formula	space group	theory	atomic volume [Å³ per atom]
LaCuAs2	R-3m	DFT-PBEsol	20
Sr4BeCdP2As2	Pm	DFT-PBEsol	27
In2GaAs2Sb	P1	r2SCAN+D3(BJ)	28
Sc3VO4Cl4	Fmm2	MACE-MPA-0+D3(BJ) (machine-learned potential)	18